{"compound": "Hg₂STe", "space_group": "P3m1, trigonal", "method": "PET-OMat-S (machine-learned potential)", "frequency of the lowest Γ-point optical mode (negative values denote imaginary frequencies) [cm^-1]": 19.43}